formula; space group; system; functional; remark; result
gas-phase formation of RuHCl₃ and SiH₃SiH₂Cl from RuCl₄ and Si₂H₆ via ligand exchange; -; -; ωB97M-V//ωB97X-D3(BJ) (ωB97X-V for some structures); -; "κ_Eckart (highest TS, 100 °C) 1; κ_Eckart (highest TS, 200 °C) 1; κ_Eckart (highest TS, 300 °C) 1; κ_Eckart (highest TS, 400 °C) 1"
monoclinic indium gallium zinc oxide; P2/m, No. 10; Al–F complex (Al_Ga–Fᵢ), cation-ordered cell, M = 1 μB at charge 0, M = 0 μB at charge -1; HISS; this method missed its lab check; "(0/-1) acceptor level above the valence band 1.54 eV; (0/-1) acceptor level below the conduction band 2.51 eV"
the reaction MoBr4* → MoBr3* + Br* on Mo(110) precovered with 10.7 Si per nm²; -; 1.12 nm² cell; harmonic transition-state theory on RPBE//rev-vdW-DF2; "no saddle was found on the path; may be too fast, as any rise to the separated fragments isn't counted"; "log10(k_f/s⁻¹) at 200 °C 11.6; log10(k_f/s⁻¹) at 300 °C 11.9; log10(k_f/s⁻¹) at 400 °C 12.1; log₁₀ of the surface reaction probability per collision from the gas phase at 300 °C 0.0"
niobium at the coincidence-lattice interface between the (111) face of Cu and the (0001) face of Ru; -; one impurity atom per 0.72 nm², near-coincidence match of 13:12 surface cells, in-plane rotation 16.1°, misfit accommodated by straining the ruthenium -2.7% and -2.7%; DFT-r2SCAN; "this method missed its lab check; an idealized interface, with no sites tried inside the Ru; the conductor would break within itself first"; "change in ideal work of separation per segregant atom, Rice-Wang thermodynamic model, segregant on the Cu fracture surface (negative if embrittling) 1.05 eV; areal change in interface separation energy caused by the solute, solute left on the Cu surface 0.23 J/m2"
baddeleyite-type hafnium(IV) oxide; -; La–Nb complex (La_Hf–Nb_Hf), charge -1, spin 1/2, about C1 symmetry, nucleus: O with 3 Hf at 2.07 to 2.32 Å, 1 Nb at 2.27 Å and 1 O at 2.37 Å, 2.27 Å from the atom with the most spin; DD-PBE0 on HSE06 geometries; -; "isotropic part of the ¹⁷O hyperfine tensor 0.00 MHz; anisotropic part b of the ¹⁷O hyperfine interaction (A∥ = a_iso + 2b) -3.02 MHz; net unpaired spin inside the atomic Voronoi polyhedron 0.028 electrons"
the reaction Al(dmap)I* → AlI* + dmap* on Al/Cu-terminated θ-CuAl2(101); -; dmap: 1-dimethylamino-2-propoxide; r2SCAN+rVV10//rev-vdW-DF2; the same calculation in rev-vdW-DF2 missed its lab check; reaction barrier measured from the adsorbed reactant 1.66 eV
transition state of the gas-phase ligand exchange Pt(acac)2 + SiH2I2 → Pt(acac)I + SiH2IOC(CH3)(CHC(CH3)(O)); -; "singlet path; acac: acetylacetonate"; ωB97X-D3(BJ); -; "r(Si–O) for the bond being formed 3.10 Å; Si–O Mayer bond order (forming bond) 0.03"
amorphous oxide of In and Ga in the atomic ratio 2:1; -; O atom (bonded to 3 Ga at 1.83 to 1.93 Å), quenched structure 3, no defects; DFT-r2SCAN; "such values missed their lab check; a learned potential made the glass"; "electric quadrupole coupling constant C_Q of the O-17 nucleus 6.92 MHz; quadrupolar asymmetry parameter η_Q 0.35"
Ti at the Σ3 (112)[11̄0] symmetric tilt grain boundary (coherent twin) in bcc W; -; W-site substitution, solute areal density 8.13 nm⁻²; r2SCAN + Landauer transport; "this method missed its lab check on pure metals' clean boundaries; the solute hardly binds there; the solute's site lies off the boundary plane; the solute changed the boundary's structure; the functionals differ widely on the added resistance; may not be converged"; "change in specific resistance relative to the clean grain boundary 0.159 fΩ m²; RA 1.15 fΩ m²; mean electron reflection probability 49.1 %; area-normalized Landauer conductance 0.4259 ×10¹⁵ S/m²"
gallium mononitride; -; Mn–Sn complex (Mn_Ga–Sn_Ga), charge 0, spin 5/2, about C1 symmetry, nucleus: N with 2 Ga at 1.92 to 1.93 Å, 1 Sn at 2.00 Å and 1 Mn at 2.09 Å, 2.09 Å from the atom with the most spin; DD-PBE0 on HSE06 geometries; -; "¹⁴N isotropic hyperfine coupling constant 1.89 MHz; axial part b of the ¹⁴N hyperfine interaction (A∥ = a_iso + 2b) 0.37 MHz; ¹⁴N nuclear quadrupole coupling constant -1.80 MHz; net unpaired spin inside the atomic Voronoi polyhedron 0.070 electrons"
beta-Ga2O3; C2/m; Se on O's site, on the O site with 3 Ga neighbours at a mean 1.91 Å, net spin 0 μB at charge +4 and 1 μB at charge +3, in a metastable form at charge +4; HISS; "it has rearranged away from the named sites; a lower electronic state was found; one charge is never the lowest (negative U); the carrier changes its orbital on the way; the host also self-traps holes; such barriers missed their lab check, and real ones can be far lower"; "classical thermal barrier for hole capture from the 1D configuration-coordinate model, starting charge state +3 0.07 eV; ΔE_b for h⁺ capture (Marcus), initial charge state +3 0.01 eV"
amorphous oxide of Ga and Zn in the atomic ratio 1:1; -; "Zn atom (bonded to 4 O; 2.94 Å from the defect) at interstitial H (charge +1; as a hydroxyl; nearest metals Ga at 2.4 Å, Ga at 2.5 Å, Ga at 2.6 Å, Zn at 2.9 Å and Zn at 3.1 Å)"; HSE06 on r2SCAN geometries; "such values missed their lab check; a learned potential made the glass; includes a lasting rearrangement of the glass"; nuclear quadrupole coupling constant C_Q of ⁶⁷Zn 13.8 MHz
the reaction Co(tmeda)Cl2* → CoCl2* + tmeda* on Si-terminated CoSi2(111) precovered with 6.1 I per nm²; -; 1.49 nm² cell, tmeda: tetramethylethylenediamine; rev-vdW-DF2; "the layer rearranges into a higher form than its reference, and a lower one may exist; the search may have missed a lower arrangement of the layer; getting through the layer probably has a higher barrier"; "TS Co···N distance (bond cleavage) 2.93 Å; imaginary frequency of the transition state (magnitude, rigid slab) 42 1/cm; net atomic Bader charges summed over the adsorbate in the transition state -0.71 e; change in forward activation energy on including zero-point energy -0.10 eV"
InGaZnO4 (R3m) with Ta on 4% of the Ga sites (4.9×10²⁰ cm⁻³); -; crystal with Ga and Zn in separate layers, periodic array of neutral dopants, at the undoped r2SCAN lattice, no spin-orbit coupling; TASK on r2SCAN geometries; not checked against measurements; "mean energy of the lowest Ta d resonance in the conduction band relative to the VBM 4.12 eV; low-energy edge of the lowest tantalum d level in the conduction band above the valence-band edge 4.09 eV; lowest Ta d conduction-band resonance, upper edge above the VBM 4.18 eV; filling fraction of the lowest-lying Ta d state in the conduction band 0.0 %; Ta site-projected fraction of the lowest Ta d-like CB state 69 %"
single W atom adsorbed on Ru(0001) with 1/4 of the top-layer Ru atoms replaced by W; -; -; DFT-PBEsol; "the same calculation in r2SCAN+rVV10 missed its lab check on metal adatoms; the added element's arrangement is assumed"; adsorption energy relative to the free atom (negative = bound) -7.835 eV
α-quartz silicon(IV) oxide; P3₂21, No. 154; C–Zr complex (C_Si–Zr_Si), charge +1, spin 1/2, about C1 symmetry, nucleus: Si with 4 O at 1.61 to 1.62 Å, 3.91 Å from the atom with the most spin; DFT-HSE06; the isotropic part lacks core polarization; "isotropic hyperfine interaction with the ²⁹Si nucleus 1.08 MHz; b(²⁹Si) (A∥ = a + 2b) -0.25 MHz"
wurtzite AlN; P63mc; Cr on Al's site, net spin 4 μB at charge -1 and 5 μB at charge -2; DD-r2SCAN; such values missed their lab check; "relaxation energy in charge state -1, from the equilibrium geometry of charge state -2 0.79 eV; Huang–Rhys factor in charge state -1, starting from the geometry of charge state -2 14; energy of the effective phonon mode at charge -1, 1D configuration coordinate for the -1/-2 transition 46 meV; relaxation energy in charge state -2, from the equilibrium geometry of charge state -1 0.74 eV; Huang–Rhys factor in charge state -2, starting from the geometry of charge state -1 14; energy of the effective phonon mode at charge -2, 1D configuration coordinate for the -1/-2 transition 43 meV"
isolated neutral Re–Ir atom pair; -; lowest-lying state found, measured from the free-atom dissociation limit; scalar-relativistic LDA; not checked against measurements; interaction potential at an internuclear distance of 1 Å 288.7 eV
diffusion of the pair of substitutional W and a vacancy on Si sites along the (211) twin boundary in C11b MoSi2; -; -; DFT-r2SCAN; not checked against measurements; "diffusion barrier along [12̄0] 3.09 eV; diffusion barrier along [215̄] 3.64 eV; migration barrier along the easiest direction, referenced to bulk 1.98 eV"
the gas-phase ligand exchange Ir(CH3)3F3 + Al(CH3)3 → Ir(CH3)4F2 + Al(CH3)2F; -; -; ωB97X-D3(BJ); -; "Ir–C internuclear separation for the new bond in the first-listed product 2.14 Å; Mayer bond order of the new Ir-C bond in the first product 0.86; Hirshfeld stockholder charge on the first product's iridium atom 0.49 e; r(Al–F) for the bond formed in the second product 1.67 Å; Mayer bond order of the second product's new aluminum–fluorine bond 1.06; Hirshfeld charge at the Al center of the second product 0.65 e"
cubic germanium; Fd3̄m, No. 227; As on Ge's site at the Lomer edge dislocation, Burgers vector 1/2⟨110⟩, line along ⟨110⟩, glide plane (001), core structure: 5/7 ring, one defect per 16.1 Å of line; HSE06 on r2SCAN geometries; "not checked against measurements; an electronic state is unsure; the crystal between the cell's cores is strongly sheared"; "stable q (core site, E_F 12% of the way from VBM to CBM) 1 e; stable q (bulk site, E_F 12% of the way from VBM to CBM) 1 e"
m-zirconium(IV) oxide; -; interstitial N atom, spin state with total moment 1 μB for defect charge -2 and 0 μB for defect charge -3; DD-r2SCAN; "one charge is never the lowest (negative U); such values missed their lab check"; "vertical luminescence energy for conduction-band electron capture, initial defect charge -2 0.91 eV; vertical electron photoionization energy of the defect in charge state -3 4.47 eV"
rutile TiO2; P42/mnm; Gd on Ti's site; DD-RSH-CAM; "this method missed its lab check; 4f levels left out"; (+1/-1) transition level below the conduction band 3.05 eV
gas-phase dissociative ionization e⁻ + AlCl2(OSiMe3) → AlCl(OSiMe3)⁺ (rearranged) + Cl + 2 e⁻; -; -; CCSD(T)//ωB97X-D3(BJ); not checked against measurements; minimum energy thermochemically required for the reaction at 0 K 11.87 eV
TS for inward diffusion of O at Si-terminated ZrSi₂(021); -; axes c < a < b, the most weakly bound atom of an adsorbed layer of 9.8 O atoms/nm² (6 per cell), with the others left on the surface, between its most stable site on the surface and that up to 2.58 Å deep; rev-vdW-DF2; magnetic, but relaxed without spin; "vibrational wavenumber of O in the frozen host (lower of two modes normal to the path) 198 1/cm; O vibrational frequency (higher of two transverse modes, frozen lattice) 683 1/cm"
TiO₂ (anatase, 16 f.u.) with W on 1 of the Ti sites and N on 2 of the O sites; -; most stable configuration found, stress-free, Pm symmetry; DFT-PBEsol; not checked against measurements; "min. optical phonon freq. at Γ (48 atoms/cell, no NAC) 64 1/cm; ω_max(Γ) (optical modes, 48-atom cell, no LO-TO splitting) 1039 1/cm"
amorphous indium gallium zinc oxide with an atomic ratio of In:Ga:Zn = 2:3:1; -; "In atom (bonded to 5 O; to 4 O without the defect; 1.99 Å from the defect) at an O vacancy (charge +2; the missing O was bonded to 1 In and 2 Ga; nearest metals Ga at 1.9 Å, In at 2.0 Å, Ga at 2.2 Å, In at 2.9 Å and Ga at 3.6 Å)"; HSE06 on r2SCAN geometries; "such values missed their lab check, which had only other elements; a learned potential made the glass; includes a lasting rearrangement of the glass; the sign means little, as η is near 1"; ¹¹⁵In quadrupolar coupling constant C_Q 211 MHz
amorphous indium gallium zinc oxide with an atomic ratio of In:Ga:Zn = 2:1:3; -; "O atom (neighbours Zn at 2.00 Å (which has 4 O), Zn at 2.02 Å (4 O), Zn at 2.07 Å (4 O), In at 2.12 Å (4 O); 2.32 Å from the defect) at an O vacancy (charge +2; the missing O was bonded to 2 In and 1 Zn; nearest metals Zn at 2.1 Å, In at 2.4 Å, In at 2.8 Å, Zn at 3.1 Å and Zn at 3.1 Å), broadening = 1 eV, energy calibrated to expt. ZnO peak"; r2SCAN with a full core hole; "such values missed their lab check; a learned potential made the glass; includes a lasting rearrangement of the glass"; "photon energy at which the O K-edge absorption cross section first reaches 0.25 Mb 531.93 eV; center of gravity of the O K-edge absorption from 528 to 548 eV 538.09 eV; photon energy of the 1st of 2 absorption maxima at the oxygen K edge 535.1 eV; position of the 2nd of 2 oxygen K-edge absorption peaks 537.3 eV"
amorphous indium gallium zinc oxide with an atomic ratio of In:Ga:Zn = 1:4:1; -; "Ga atom (bonded to 4 O; 3.54 Å from the defect) at an O vacancy holding one H (charge -1; as H on metal; the missing O was bonded to 3 Ga; nearest metals Ga at 1.7 Å, Ga at 1.7 Å, Ga at 1.7 Å, Ga at 3.5 Å and Ga at 3.7 Å)"; HSE06 on r2SCAN geometries; "such values missed their lab check; a learned potential made the glass; metals trap two of the electrons, and in HSE06 such forms are almost never as stable as charge +1"; gallium-71 quadrupolar coupling C_Q -21.9 MHz
rutile tin(IV) oxide; P4₂/mnm, No. 136; Ta–Zn complex (Ta_Sn–Zn_Sn), Q = +1, S = 1, ~C1; PBEsol on HSE06 geometries; not a gapped ground state in this method; "total spin-up minus spin-down population of the O atoms 2.03 electrons; total spin-up minus spin-down population of the Sn atoms -0.05 electrons; total spin-up minus spin-down population of the Ta atoms 0.00 electrons; total spin-up minus spin-down population of the Zn atoms 0.02 electrons"
F-43m InP host with arsenic incorporated at 3.12% of the phosphorus lattice positions (6.1×10²⁰ cm⁻³); -; ordered doping with neutral centers, lattice parameters constrained to undoped r2SCAN+rVV10 values, excluding spin-orbit coupling; TASK on r2SCAN geometries; not checked against measurements; "shift of the valence band maximum on doping, referenced to the host atomic cores 0.017 eV; VBM spectral weight 100 %; As-projected weight of the valence-band edge 3.1 %; CBM energy of the doped crystal relative to the pristine CBM, after alignment at the host cores -0.003 eV; spectral weight retained by the conduction band edge 100 %; atom-projected weight of As at the conduction band edge E_C 1.4 %"
gas-phase ion-pair formation e⁻ + MoF5(hmds) → MoF4(hmds)⁺ + F⁻ + e⁻; -; hmds: bis(trimethylsilyl)amido; B2GP-PLYP-D3(BJ)//ωB97X-D3(BJ); not checked against measurements; minimum energy thermochemically required for the reaction at 0 K 7.41 eV